Simulation summary

Q: What does HSE06 give for a silicon–germanium defect pair (Si_i–Ge_Si) in diamond cubic elemental silicon in Fd-3m, cubic (charge -1, spin 1/2, about Cs symmetry, nucleus: Ge with 4 Si at 2.34 to 2.53 Å, part of the defect and with the most spin) (remark: probably depends on the cell's size; sensitive to the k-mesh; the isotropic part lacks core polarization)?
A: The ⁷³Ge principal hyperfine coupling constant of smallest magnitude is 7.61 MHz, the intermediate-magnitude principal value of the ⁷³Ge hyperfine tensor is 7.81 MHz and the largest-magnitude principal value of the ⁷³Ge hyperfine tensor is -14.0 MHz.

Q: What does LAK give for cubic Ni2VAl in Fm-3m, cubic (geometry optimized at the r²SCAN level) (remark: the lattice has imaginary phonons at 295 K in one or more functionals)?
A: The ρλ at constant λ is 11.1 ×10⁻¹⁶ Ω m².

Task: estimate the r2SCAN with semicore states result for an O atom (bonded to 3 In at 2.13 to 2.18 Å) in non-crystalline In–Ga–Zn oxide with [In]:[Ga]:[Zn] = 3:1:2 (defect-free, melt-quenched sample 2) (remark: such values missed their lab check; a learned potential made the glass).
Answer: ¹⁷O QCC (C_Q) 5.98 MHz

Q: What does r2SCAN-D4//ωB97X-D3(BJ) give for the gas-phase dissociative electron attachment e⁻ + Nb(OEt)4 → Nb(OEt)3⁻ + OEt (remark: not checked against measurements; a structure keeps a stray imaginary mode)?
A: The 0 K thermochemical limit for the reaction is 3.75 eV.

Q: What does r²SCAN give for a Zn atom (bonded to 4 O; 3.83 Å from the defect) at interstitial H (charge +1; as a hydroxyl; nearest metals Ga at 2.5 Å, Zn at 2.6 Å, In at 2.7 Å, Zn at 2.8 Å and In at 3.0 Å) in amorphous In-Ga-Zn oxide (In:Ga:Zn = 2:1:1) (remark: such values missed their lab check; a learned potential made the glass; includes a lasting rearrangement of the glass)?
A: The nuclear quadrupole coupling constant C_Q of ⁶⁷Zn is -14.9 MHz and the electric field gradient asymmetry parameter is 0.66.

Task: estimate the PBEsol result for the CsCl-type RhAl(110) / 4 atomic planes of rock-salt TiN(001) / CsCl-type RhAl(110) junction (written from the bottom layer up, lattice-matched with 7:10:7 surface cells, strains up to 1%, close-packed rows misoriented by 9° at the lower interface and 9° at the upper) (remark: the same calculation in r2SCAN missed its lab check; an idealized interface).
Answer: work of adhesion, TiN and upper RhAl 1.49 J/m^2

Q: What does rev-vdW-DF2 give for the reaction N2H4* → 2 NH2* on Mo(110) (remark: this method missed its lab check)?
A: The transition-state energy relative to the adsorbed reactant is 0.28 eV and the apparent activation energy relative to the gas-phase reactant is -1.45 eV.

Q: What does r2SCAN+rVV10 give for a shorted capacitor of polar (Pca21) Hf0.5Zr0.5O2 (111) between Rh(111) electrodes (6 cation planes thick, ordered alloy, fcc Rh strained to fit the film, abrupt single-domain model, polarization counted from cubic fluorite) (remark: not checked against measurements)?
A: The lower principal value of the electrode's lattice-mismatch strain when fitted to the film (positive if stretched) is 0.5 % and the first principal strain ε_1 of the electrode lattice-matched to the film (tension positive) is 3.2 %.

Task: estimate the r2SCAN-D4//ωB97X-D3(BJ) result for the gas-phase dissociation SiCl2(OH)2 → SiCl2(OH) + OH (remark: not checked against measurements).
Answer: BDE(0 K) 5.41 eV

Task: estimate the r2SCAN-D4/SMD//B3LYP-D4 result for the aqueous cleavage of the Si-H bond of SiH(SiH3)2-H (a cluster model of silicon) by HF with acetic acid (microsolvated by 3 additional H2O, c(preassociated etchant) = 1 mol/L, associative path) (remark: this method missed its lab check; the change with temperature is unreliable).
Answer: lg(k/s⁻¹) per bond from Eyring theory at 80 °C and c(preassociated etchant) = 1 mol/L -0.4

Task: estimate the HSE06 ΔSCF on r2SCAN+rVV10 geometries result for a C atom (bonded to 3 H and Zn; one of 2 alike) of intact adsorbed ZnMe2 on hydroxylated α-Al2O3(0001) slab carrying 15.3 bridging OH groups per square nanometer of surface (coverage = 0.73/nm2) (remark: its lab check passed, but had no case like this).
Answer: E_B(C 1s) (adsorbate-free surface E_vac = 0, calibrated to one experimental line) 287.92 eV

Task: estimate the HISS result for Co on Hf's site in monoclinic HfO2 in P21/c (net spin 4 μB at charge +1 and 5 μB at charge 0, in a metastable form at charge +1) (remark: the same atoms are lower as another defect; may be a broken-symmetry spin state; from an extrapolated curve; such values missed their lab check).
Answer: reorganization energy in charge state +1, from the optimized geometry of charge state 0 1.30 eV and mean number of phonons emitted (Huang–Rhys factor) on relaxing in charge state +1 from the charge 0 geometry 42

Task: estimate the r2SCAN+rVV10 result for O-deficient, Sr-doped monoclinic Hf0.5Zr0.5O2 (P21/c), 6.25% of cation sites holding Sr and 3.12% of O sites empty for charge neutrality (ε_xx = ε_yy = -2% referred to the polar phase's (001) plane, this phase's own lowest-energy orientation, one SQS realization, Hf15Zr15Sr2O62).
Answer: average effective coordination number of O 3.3 and average first-shell bond length of O 2.114 Å

Q: What does PBEsol give for h-BN-like Ga0.75Sc0.25N with 8.33% Gd substitution on the cation sublattice, layers constrained to be planar (zero stress, one Ga32Sc12Gd4N48 special quasirandom structure (SQS)) (remark: not checked against measurements)?
A: The a lattice parameter is 3.480 Å and the lattice constant c is 4.614 Å.

Q: What does optB88-vdW//rev-vdW-DF2 give for the reaction Ru(tmm)(CO)3(g) → Ru(s) + 2 C2H2(g) + 3 CO(g) + H2(g) (tmm: trimethylenemethane) (remark: this method missed its lab check, putting depositions too far uphill)?
A: The reaction energy from total electronic energies is 6.82 eV, the ΔG at 200 °C with each gas at 1 bar is 2.74 eV, the ΔG at 300 °C with each gas at 1 bar is 2.00 eV and the ΔG at 400 °C with each gas at 1 bar is 1.26 eV.

Task: estimate the r2SCAN + Boltzmann transport with a constant mean free path result for anti-NiAs-type rhodium monoboride (geometry optimized at the r²SCAN level) (remark: this method missed its lab check; the bands' parts of the mean Hall coefficient nearly cancel, so unequal scattering could change even its sign).
Answer: apparent charge-carrier density from the modulus of the mean Hall constant at 295 K 5.43 ×10²² cm⁻³ and Hall mobility at 295 K divided by the mean free path in nm 0.629 cm2/V·s

Task: estimate the CCSD(T)//ωB97X-D3(BJ) result for the gas-phase dissociative electron attachment e⁻ + TaH2Cl → TaHCl + H⁻ (remark: not checked against measurements; a ground state's spin is unsure).
Answer: 0 K thermochemical limit for the reaction 2.50 eV

Task: estimate the rev-vdW-DF2//r2SCAN+rVV10 result for an inhibitor layer of butylphosphonic acid (bound by BuPO3H2 + OH* → PC4H10O3* + H2O) on a-SiO2 (4.1 OH/nm²) (lateral cell area: 1.45 nm²) (remark: r2SCAN+rVV10 missed its lab check on layers' densities and losses; one patch of a glass that a learned potential made; the reference surface relaxed to a lower form; the slab has a lower form).
Answer: incremental reaction energy per molecule from 0 to 0.7 molecules per nm² -0.92 eV, incremental reaction energy per molecule from 0.7 to 1.4 molecules per nm² -0.46 eV, incremental reaction energy per molecule from 1.4 to 2.1 molecules per nm² -0.48 eV, incremental reaction energy per molecule from 2.1 to 2.8 molecules per nm² -0.87 eV, incremental reaction energy per molecule from 2.8 to 3.4 molecules per nm² -0.55 eV and incremental reaction energy per molecule from 3.4 to 4.1 molecules per nm² 0.45 eV

Q: What does r2SCAN+rVV10 give for SOCl2 adsorbed on TiN(111), with a full layer of NH in the places of the next N (coverage 1.08 per nm², intact) (remark: an idealized termination; at best metastable, as a reacted form is lower in r2SCAN+rVV10; a bond of the surface opens)?
A: The surface preparation energy (distortion to the adsorption geometry) is 2.99 eV, the deformation energy of the adsorbate is 2.45 eV, the interaction term of the adsorption energy, with adsorbate and surface in their deformed geometries is -7.33 eV, the change in nonlocal dispersion energy on adsorption is -0.24 eV, the change in zero-point vibrational energy on adsorption is -0.01 eV and the highest harmonic vibrational frequency of the adsorbate is 804 cm^-1.

Task: estimate the B2GP-PLYP-D3(BJ)//ωB97X-D3(BJ) result for dissociative electron attachment to gas-phase SnCl2(NH2) forming NH2⁻ and SnCl2 (remark: not checked against measurements).
Answer: 0 K thermochemical limit for the reaction 0.54 eV

Task: estimate the r2SCAN+rVV10 result for the reaction hexyne → C6H10* (in which its C bonds to the surface's O; hexyne = 3-hexyne) on hydroxylated m-ZrO2(-111) with 4.5 × 10¹⁴ bridging OH/cm² (lateral cell area: 1.33 nm²).
Answer: C–O separation at the saddle point for the bond that forms 1.97 Å and lower bound on the imaginary frequency of the transition state 294 cm^-1

Task: estimate the B3LYP-D4/C-PCM result for the first transition state of the Si-N bond-breaking wet-etch reaction between aqueous H3PO4 and Si(NHSiH3)2(OH)-NHSiH3 (SiN_x cluster model) (3 further explicit waters, etchant at 1 mol/L, associative path; at this point: Si-O forms) (remark: the vibrations don't confirm a saddle).
Answer: Si-N bond distance (bond to the leaving group) 1.696 Å, magnitude of the imaginary vibrational frequency 16 cm^-1, incipient Si–O bond length 2.602 Å and angle between the forming bond and the leaving-group bond 77 deg

Task: estimate the rev-vdW-DF2 result for the reaction HCl* → Cl* + H* on Si-terminated TiSi(210) (axes b < c < a) (remark: the saddle is mainly another motion than the bond's breaking).
Answer: stretched Cl-H bond length in the TS geometry (bond breaking) 1.31 Å, TS imaginary mode frequency with a frozen slab (absolute value) 160 cm^-1, Bader charge on the adsorbate in the transition state (net) -0.03 e and change in forward activation energy on including zero-point energy -0.03 eV

Q: What does r²SCAN give for an extra Mg atom in amorphous SiO2 of ordinary density, built by bond switching (charge +2, mean over cells) (remark: not checked against measurements; the glass is a bond-switching model)?
A: The overall barrier to travel 10 Å from the most stable position is 1.18 eV.

Task: estimate the optB86b-vdW on r2SCAN geometries result for tungsten diffusion via vacancies in tetragonal dititanium nitride in P42/mnm, tetragonal (Ti-site substitutional–vacancy pair, vacancy also on the Ti site) (remark: the same calculation in r2SCAN missed its lab check).
Answer: activation energy of diffusion at a fixed vacancy concentration 3.19 eV

Task: estimate the HSE06 on r2SCAN geometries result for the nearest metal to an H on metal at an O vacancy holding one H (charge +1) in amorphous InGaZnO4 of low density (5.24 g/cm³) (remark: such values missed their lab check, which had only other elements; a learned potential made the glass; some sites include a lasting rearrangement of the glass).
Answer: average absolute ¹¹⁵In quadrupole coupling constant C_Q over 4 sites occupied by In 265 MHz, smallest absolute ¹¹⁵In quadrupole coupling constant C_Q among 4 sites where the atom is In 216 MHz, maximum magnitude of the ¹¹⁵In quadrupolar coupling constant C_Q over 4 In sites 333 MHz and site-to-site variation in the absolute ¹¹⁵In quadrupole coupling constant C_Q (1σ, 4 indium sites) 53 MHz

Q: What does rev-vdW-DF2 give for the reaction Ta(CH3NCH2)(N(CH3)2)* → Ta(N(CH3)2)* + CH3NCH2* on Al-terminated Al3Ta(110) (remark: this method puts whole depositions too far uphill)?
A: The Δ_rE for separately adsorbed species is 1.34 eV.

Q: What does r2SCAN+rVV10 give for the ligand transfer Cl* + HCOOH → HCOO* + HCl, which hands HCOO to a top Co atom (originally bonded to 5 Cl) on CoCl2(10-14) surface (lateral cell area of 1.49 nm²)?
A: The transition-state Bader charge of the reacting Co atom is 1.26 e, the transition-state Bader charge of the reacting Cl atom is -0.40 e, the transition-state Bader charge of the reacting H atom is 0.40 e and the transition-state Bader charge of the reacting O atom is -1.25 e.

Task: estimate the r2SCAN on r2SCAN+rVV10 geometries result for a surface Cu atom (bonded to 9 Cu, and to Si of the adsorbate; level with the adsorbate-free surface's top heavy atom; Cu-Cu 2.49 to 2.56 Å, Cu-adsorbate Si 2.33 Å) beside reacted SiH3(NiPr2) (split into C6H16NSi (on Cu) and H (on Cu)) on bare Cu(111) (coverage 1.14 per nm²) (remark: other products may be lower).
Answer: Bader atomic charge q(Cu) in the electronic ground state -0.13 e and Bader charge of Cu with the core hole (hole charge included) 0.40 e

Task: estimate the RPBE//rev-vdW-DF2 result for the reaction Al(hfac)Cl* → AlCl* + hfac* on Al-terminated θ-CuAl2(001) (hfac: hexafluoroacetylacetonate) (remark: DFT didn't follow the whole path).
Answer: transition-state energy relative to the adsorbed reactant 0.95 eV

Task: estimate the scalar-relativistic MP2 result for an isolated Sr⁰–Sb⁰ atom pair (lowest-energy state found, classical scattering from the repulsive branch, as a function of c.m. collision energy) (remark: not checked against measurements).
Answer: momentum transfer cross-section σ_mt at a collision energy of 100 eV 5.56 Å², momentum transfer cross-section σ_mt at a collision energy of 300 eV 3.39 Å², momentum transfer cross-section σ_mt at a collision energy of 1000 eV 1.86 Å² and momentum transfer cross-section σ_mt at a collision energy of 3000 eV 0.979 Å²

Q: What does r2SCAN+rVV10 give for an uncharged 180° domain wall in a CuInP2S6-type monolayer of CuInP2Se6 (started between two rows of mobile ions, two walls per 2 cells) (remark: not checked against measurements; the wall may be at a saddle, and functionals differ widely)?
A: The wall line energy γ_DW (negative values indicate a preference for stripes) is -3.07 meV/Å and the polar displacement ratio u_max/u_0 (peak between walls over uniform layer) is 1.